Calculated properties

According to r²SCAN+rVV10//rev-vdW-DF2, CHCHCHCHCH* → CHCHCHCHC* + H* on Ru(101̄1) (remark: the same calculation in rev-vdW-DF2 missed its lab check) has a forward barrier Ea,fwd, referenced to the adsorbed reactant of 0.26 eV.
According to RPBE//rev-vdW-DF2, the surface reaction CCHCHCC_ads → CHCHCC_ads + C_ads at the Al/Co-terminated (110) surface of CoAl has a forward barrier Ea,fwd, referenced to the adsorbed reactant of 1.89 eV.
According to optB88-vdW//rev-vdW-DF2, the reaction CH3N(CH3)CHC(CH2)O* → CH3N(CH2)CHC(CH2)O* + H* on Ni-terminated δ-Ni2Si(100) (axes b < a < c) (remark: the same calculation in rev-vdW-DF2 missed its lab check) has a forward barrier Ea,fwd, referenced to the adsorbed reactant of 1.08 eV.
At the RPBE//rev-vdW-DF2 level, the reaction NiCp2* → Ni(cyclo[CCHCHCHCH])(Cp)* + H* on Ni/Si-terminated NiSi(111) precovered with 2.6 H per nm² (A = 1.54 nm²) shows a forward barrier Ea,fwd, referenced to the adsorbed reactant of 1.04 eV and an ETS(covered) − ETS(clean), both relative to the gas phase of 0.34 eV.
According to rev-vdW-DF2, the reaction Si(CH3)3(N(C(CH3)(NCH3))(CH3))* → Si(CH3)2(N(C(CH3)(NCH3))(CH3))* + CH3* on Ir(111) (remark: this method missed its lab check) has a forward barrier Ea,fwd, referenced to the adsorbed reactant of 0.66 eV and a TS energy vs. gas-phase reactant of -1.31 eV.
According to rev-vdW-DF2, the reaction CF4* → CF3* + F* on Rh(211) (remark: this method missed its lab check) has a forward barrier Ea,fwd, referenced to the adsorbed reactant of 1.57 eV and a TS energy vs. gas-phase reactant of 1.40 eV.
At the rev-vdW-DF2 level, the reaction CH3C(CH)CH3* → CH3C(C)CH3* + H* on Si-terminated TaSi2(10-12) (remark: this method missed its lab check) shows a forward barrier Ea,fwd, referenced to the adsorbed reactant of 0.92 eV.
At the r²SCAN+rVV10//rev-vdW-DF2 level, CH₂N* dissociation into HCN* and H* on the Si-terminated C49-TiSi₂(021) surface (a < c < b) (remark: the same calculation in rev-vdW-DF2 missed its lab check) shows a forward barrier Ea,fwd, referenced to the adsorbed reactant of 0.90 eV.
At the optB88-vdW//rev-vdW-DF2 level, CH₃C(CH₂)CH₂* → CH₃C(CH)CH₂* + H* on Mo(110) (remark: the same calculation in rev-vdW-DF2 missed its lab check) shows a forward barrier Ea,fwd, referenced to the adsorbed reactant of 0.54 eV.
At the optB88-vdW//rev-vdW-DF2 level, the bond-breaking step that turns adsorbed Al(CH₃)BrCl into adsorbed Al(CH₃)Br plus chlorine adatom on Al/Sc-terminated Al₃Sc(111) (remark: the same calculation in rev-vdW-DF2 missed its lab check) shows a forward barrier Ea,fwd, referenced to the adsorbed reactant of 0.16 eV and a TS energy vs. gas-phase reactant of -1.73 eV.
At the RPBE//rev-vdW-DF2 level, CCCCC(a) → CCC(a) + C2(a) at the Al-terminated RuAl(100) surface shows a forward barrier Ea,fwd, referenced to the adsorbed reactant of 1.77 eV.
At the r²SCAN+rVV10//rev-vdW-DF2 level, the H-elimination step cyclo[CH(SiH₃)CHCHCHCH]* → cyclo[CH(SiH₂)CHCHCHCH]* + H* on a CoSi₂(110) slab with Co/Si termination (remark: the same calculation in rev-vdW-DF2 missed its lab check; it probably has a faster way to split; DFT didn't follow the whole path) shows a forward barrier Ea,fwd, referenced to the adsorbed reactant of 0.21 eV and a TS energy vs. gas-phase reactant of -1.49 eV.
At the optB88-vdW//rev-vdW-DF2 level, the bond-breaking step that turns adsorbed CH₃NH₂ into adsorbed CH₃NH plus hydrogen adatom on Co/Si-terminated CoSi(100) (remark: the same calculation in rev-vdW-DF2 missed its lab check) shows a forward barrier Ea,fwd, referenced to the adsorbed reactant of 1.19 eV and a TS energy vs. gas-phase reactant of -0.26 eV.
At the RPBE//rev-vdW-DF2 level, the reaction tmeda* → CH3N(CH3)CH2CHN(CH3)CH3* + H* on Ni(111) (tmeda: tetramethylethylenediamine) (remark: the reactant is unbound in this method, so this means little) shows a forward barrier Ea,fwd, referenced to the adsorbed reactant of 0.51 eV.
At the optB88-vdW//rev-vdW-DF2 level, Ta(CO)₄(a) → Ta(CO)₃(a) + CO(a) at the Al-terminated Al₃Ta(110) surface (remark: the same calculation in rev-vdW-DF2 missed its lab check) shows a forward barrier Ea,fwd, referenced to the adsorbed reactant of 0.49 eV.
At the RPBE//rev-vdW-DF2 level, SiH₃OCH₃* → SiH₂OCH₃* + H* on the Si-terminated NbSi₂(101̄2) surface shows a forward barrier Ea,fwd, referenced to the adsorbed reactant of 0.04 eV and a TS energy vs. gas-phase reactant of -0.22 eV.
At the rev-vdW-DF2 level, the reaction Ta(N(CH3)2)2(NH)* → Ta(N(CH3)2)2* + NH* on N-terminated ε-TaN(10-11) (remark: this method missed its lab check; the saddle has no imaginary mode on a rigid slab; the barrier may be too low, as DFT didn't follow the whole path) shows a forward barrier Ea,fwd, referenced to the adsorbed reactant of 1.22 eV.
According to rev-vdW-DF2, the reaction chain-C6* → 2 CCC* on Si-terminated MnP-type RhSi(011) (axes b < a < c) (chain-C6: a chain of bare carbon atoms) (remark: this method missed its lab check) has a forward barrier Ea,fwd, referenced to the adsorbed reactant of 1.25 eV.
At the optB88-vdW//rev-vdW-DF2 level, the reaction Ti(N(CH3)2)2(C2H5)Cl* → Ti(N(CH3)2)2(C2H4)Cl* + H* on Al-terminated γ-TiAl(110) (remark: the same calculation in rev-vdW-DF2 missed its lab check; further bonds break past the saddle) shows a forward barrier Ea,fwd, referenced to the adsorbed reactant of 0.57 eV.
At the RPBE//rev-vdW-DF2 level, CH₃CCH* dissociation to CH₂CCH* + H* over the Ru/Si-terminated CsCl-type RuSi(110) slab shows a forward barrier Ea,fwd, referenced to the adsorbed reactant of 0.92 eV and a TS energy vs. gas-phase reactant of 0.08 eV.
At the rev-vdW-DF2 level, MoOCl* → MoO* + Cl* on the Si-terminated tetragonal MoSi₂(112) surface (remark: this method missed its lab check) shows a forward barrier Ea,fwd, referenced to the adsorbed reactant of 0.74 eV.
According to r²SCAN+rVV10//rev-vdW-DF2, Mo(HCl)(NH₂)* → Mo(NH₂)* + HCl* on the Mo/N-terminated β-Mo₂N(001) surface (remark: the same calculation in rev-vdW-DF2 missed its lab check; only an estimate, as no saddle converged; further bonds break past the saddle) has a forward barrier Ea,fwd, referenced to the adsorbed reactant of 0.43 eV.
At the optB88-vdW//rev-vdW-DF2 level, decomposition of adsorbed CCHCHCC to adsorbed CHCC and adsorbed CHC on Al/Ni-terminated NiAl(110) (remark: the same calculation in rev-vdW-DF2 missed its lab check) shows a forward barrier Ea,fwd, referenced to the adsorbed reactant of 1.64 eV.
According to rev-vdW-DF2, MoOCl₂* → MoCl₂* + O* on the Si-terminated Mo₃Si(110) surface (remark: this method missed its lab check) has a forward barrier Ea,fwd, referenced to the adsorbed reactant of 0.40 eV.
According to rev-vdW-DF2, the reaction of adsorbed Ti(NH₂)Br to give adsorbed Ti(HBr)(NH) on a slab of TiN(100) terminated by N/Ti (remark: this method missed its lab check) has a forward barrier Ea,fwd, referenced to the adsorbed reactant of 3.17 eV.
According to optB88-vdW//rev-vdW-DF2, the bond-breaking step that turns adsorbed Ir(CH₂CHCH₂)₃ into adsorbed Ir(CH₂CHCH₂)₂(CH₂CHCH) plus hydrogen adatom on Al/Ir-terminated IrAl(110) (remark: the same calculation in rev-vdW-DF2 missed its lab check; the barrier may be too low, as DFT didn't follow the whole path) has a forward barrier Ea,fwd, referenced to the adsorbed reactant of 0.31 eV and a TS energy vs. gas-phase reactant of -0.45 eV.
At the r²SCAN+rVV10//rev-vdW-DF2 level, the surface reaction W(CH₃C(CH₂)(CH₃)N)_ads → W_ads + CH₃C(CH₂)(CH₃)N_ads on W(110) (remark: the same calculation in rev-vdW-DF2 missed its lab check; the saddle is mainly another motion than the bond's breaking) shows a forward barrier Ea,fwd, referenced to the adsorbed reactant of 0.14 eV.
At the r²SCAN+rVV10//rev-vdW-DF2 level, the formation of SiI₂* and I* from adsorbed SiI₃ on (010)-oriented ScSi with Sc/Si surface termination (Miller indices for c < a < b) (remark: the same calculation in rev-vdW-DF2 missed its lab check; the program warned about an electronic state; the saddle is mainly another motion than the bond's breaking; a reactant or product has no intact minimum; further bonds break past the saddle) shows a forward barrier Ea,fwd, referenced to the adsorbed reactant of 0.25 eV.
At the RPBE//rev-vdW-DF2 level, the reaction Co(C2H5)Cl* → Co(C2H4)Cl* + H* on Co(0001) shows a forward barrier Ea,fwd, referenced to the adsorbed reactant of 0.80 eV.
At the RPBE//rev-vdW-DF2 level, the reaction CCHCHCHCC* → CHCHCHC* + C2* on Al-terminated Al3Ti(110) (remark: the barrier may be too low, as DFT didn't follow the whole path) shows a forward barrier Ea,fwd, referenced to the adsorbed reactant of 0.99 eV.